## free-standing (010) slab of polar orthorhombic (Pca21) HfO₂ with 6 cation layers, c-axis polarization, substitution of 2 F for one O on both sides of the slab (2 per side, cell area 26 Å²)
PBEsol on r2SCAN+rVV10 geometries results
remark: not checked against measurements
surface energy σ (mean of both faces, relative to the crystal and free HF and H2O at 0 K): -0.96 J/m2
E_form referenced to monoclinic P21/c bulk and free molecular HF and H₂O at 0 K: -202.4 meV per cation
E(parent bulk) − E(monoclinic P21/c bulk): 60.0 meV per cation
reaction energy ΔEr of the pristine film with HF, releasing H₂O, per O replaced by 2 F (negative if favourable): -2.361 eV
absolute value of the vacuum-level discontinuity across the film: 0.00 eV

## N_Al defect 4.3 Å beneath the Al/Rh-terminated (110) surface of RhAl, off-site relaxation of N
r2SCAN+rVV10 on rescaled rev-vdW-DF2 geometries results
remark: the same calculation in rev-vdW-DF2 missed its lab check on pure metals
ΔE_sub (N from NH₃(g) − 3/2 H₂(g), Al to Al(s)): 6.17 eV